r2SCAN+rVV10 predicts that KF(100) [Fm-3m]/RbCl(100) [Fm-3m] has a work of separation W_sep of 0.224 J/m^2, a shortest interatomic distance across the interface of 2.96 angstrom and an interfacial dipole of -0.151 eV.